First-principles data

Sc4AsSb2Bi (P2/m), neutral As-on-Bi antisite, 32-atom cell by MVS => density of states within about 0.4 eV of the Fermi energy 0.146 states/eV per atom
CuGeAsS (R3m) by HSE06 => density of states within about 0.4 eV of the Fermi energy 0.020 states/eV per atom
Lu5Tl3 (No. 193), neutral O interstitial defect (O(i)), supercell size: 32 atoms by HSE06 => density of states within about 0.4 eV of the Fermi energy 0.590 states/eV per atom
CaLaPt4Sn2 (No. 187), In-on-Sn substitution (In(Sn)), 1 of 8 replaced by r2SCAN+SOC => density of states within about 0.4 eV of the Fermi energy 0.479 states/eV per atom
Mo2Cr3Fe (No. 166), W-on-Mo substitution (W(Mo)), 1 of 8 replaced by mTASK => density of states within about 0.4 eV of the Fermi energy 1.174 states/eV per atom
YbFe2Ge2 (I4/mmm) by PBEsol => density of states within about 0.4 eV of the Fermi energy 2.758 states/eV per atom, spin polarisation in the vicinity of the Fermi level -19.54 %, highest spin moment of any atom 1.134 μ_B
Y8NSe3S3 (No. 166), neutral S-on-Se antisite (S(Se)), supercell size: 30 atoms by PBEsol => density of states within about 0.4 eV of the Fermi energy 0.396 states/eV per atom
Ti3SnC (Cmcm), neutral Sn vacancy, 30-atom cell by HSE06 => density of states within about 0.4 eV of the Fermi energy 0.518 states/eV per atom
YPdSn (No. 157) by r2SCAN+rVV10 => density of states within about 0.4 eV of the Fermi energy 0.372 states/eV per atom
Co3Ni4Cu (No. 99), Rh-on-Co substitution (Rh(Co)) (next to 8 Co and 4 Cu), 8.33% Rh doping by AM05 => density of states within about 0.4 eV of the Fermi energy 1.243 states/eV per atom, spin polarisation in the vicinity of the Fermi level -58.60 %, total spin moment ms of the cell 27.97 μ_B, highest spin moment of any atom 1.692 μ_B
Sn3Si4C3 (No. 1), neutral Si-site vacancy (V(Si)) (site 3 of 4), supercell size: 30 atoms by r2SCAN (remark: doubtful: a label or description may not fit the structure that was computed) => density of states within about 0.4 eV of the Fermi energy 0.197 states/eV per atom
alpha-SnO (P4/nmm), Si substituting for Sn, 1 in 16 by mBEEF => density of states within about 0.4 eV of the Fermi energy 0.068 states/eV per atom
HfIrGe (No. 186) by r2SCAN => density of states within about 0.4 eV of the Fermi energy 0.533 states/eV per atom
Co2AlSi2 (P-3m1), W substituting for Co, 1 in 12 by GAM => density of states within about 0.4 eV of the Fermi energy 0.414 states/eV per atom
In6GaSn2 (No. 12), neutral Sn-site vacancy (V(Sn)), supercell size: 27 atoms by HISS => density of states within about 0.4 eV of the Fermi energy 0.415 states/eV per atom
Ru5Ni (No. 155) by r2SCAN => density of states within about 0.4 eV of the Fermi energy 0.955 states/eV per atom